Computed values

1. PtCoNi2Ge2Si2 (Pm), -1% (010) biaxial strain: DFT (PBE) volume 14 Å³/atom
2. Hf3ZrO8 (Amm2), +0.75% (001) biaxial strain: DFT (PBE) volume 11 Å³/atom
3. orthorhombic Cu3Ge: DFT (PBE) volume 13 Å³/atom
4. Sr2TiSnO6 (P4/mmm): DFT (PBE) volume 13 Å³/atom